Computed values

We ran LMBJ on SiGeO₄ (space group I-4, #82) (under +3.6% shear between [100] and [001]) (remark: doubtful) and found that its hole effective mass mh* harmonically averaged over directions is 7.569 m₀. When Sr2Bi2O2Se3 (space group C2/m) (+1.5% biaxial strain in the (001) plane) is calculated with GGA-PBEsol (remark: doubtful), the hole effective mass mh* harmonically averaged over directions is 0.416 m₀. We ran HSE on Cs₃H₂F (space group Cmcm, #63) and found that its E_form is -1.02 eV per atom. When Co₂HfSi₂ (space group I4/mmm, #139) (+3% axial strain in the [110] direction) is calculated with r²SCAN, the lattice parameter along the a axis is 3.748 Å, the cell parameter along the c axis is 9.458 Å, the density ρ is 8.818 g/cm^3, the average nearest-neighbour interatomic distance is 2.352 Å, the shortest Co–neighbor distance in the first coordination shell is 2.227 Å and the distance from cobalt to the furthest atom in its first coordination sphere is 2.227 Å. When FeCo₂B (space group Pnma, #62) ((010) in-plane biaxial strain of +1.2%) is calculated with GGA-PBEsol, the DOS near EF (about ±0.4 eV) is 0.944 states/eV per atom, the electron spin polarization in an energy window around EF is -49.63 %, the maximum local spin moment is 2.326 μB, the E_strain is 2.267 meV per atom and the mean biaxial stress (tension positive) is 3.298 GPa. We ran MACE-MPA-0 (machine-learned potential) on CrMn₂AlB₄ (space group Pmmm, #47) and found that its shear modulus (VRH average) is 154.2 GPa, its polycrystalline Young's modulus (Hill) is 383.4 GPa, its Poisson's ratio from the Hill-averaged bulk and shear moduli is 0.243, its polycrystalline longitudinal sound velocity is 8.987 km/s, its transverse wave speed cT in a polycrystalline solid is 5.233 km/s and its ΘD (elastic) is 845.0 K. We ran GGA-PBEsol on BaSbH (space group P1, #1) ((010) in-plane biaxial strain of -3%) and found that its mean biaxial stress (tension positive) is -1.647 GPa. In the lab, Li2O (cubic, Fm-3m) shows a refractive index of 1.644 (at 589 nm, 298 K). We ran GGA-PBEsol on lithium oxide (Li₂O) (space group I4₁/amd, #141) and found that its onset energy of strong light absorption (abs. coeff. 10/μm) is 3.638 eV, its R at 589 nm is 10.78 %, its 589 nm refractive index is 1.977, its optical constant k at λ = 589 nm is 0.003, its 193 nm refractive index is 1.092 and its optical constant k at λ = 193 nm is 1.161. When C20H16 (space group P-1) (at 1.5 GPa) is calculated with r2SCAN+D3(BJ) (remark: doubtful: the cell isn't fully relaxed), the average electron effective mass is 3.53 m₀. In the lab, LuI3 (R-3) shows a band gap of 4.2 eV. When lutetium iodide (LuI₃) (space group P6₃/m, #176) is calculated with optB88-vdW, the theoretical minimum direct band gap is 2.246 eV. When Pt3Ni4Cu (space group I4/mmm) (at 10 GPa) is calculated with HSE, the DOS near EF (about ±0.2 eV) is 0.393 states/eV per atom, the electron spin polarization in an energy window around EF is -40.82 % and the maximum local spin moment is 0.938 μB. We ran DFT-LDA on Ti3InO (space group Cmcm) (remark: doubtful: it includes the strain energy of another functional's geometry) and found that its E_form is -1.41 eV per atom. When Cu₅Al₆ (space group Immm, #71) is calculated with PET-OMat-S (machine-learned potential) (remark: without LO-TO splitting), the maximum zone-center phonon frequency (no LO-TO splitting) is 330 cm⁻¹. When CdScPS (space group R3m, #160) is calculated with GGA-PBEsol, the average electron effective mass is 0.25 m₀. We ran GGA-PBEsol on Cs₂NiIClBr₂ (space group Pm, #6) (in the Cs₂PtIClBr₂ lattice) and found that its bulk modulus is 9 GPa. We ran SevenNet-0 (machine-learned potential) on CaBeSbH (space group P3m1, #156) and found that its V/N is 17.5 Å^3/atom.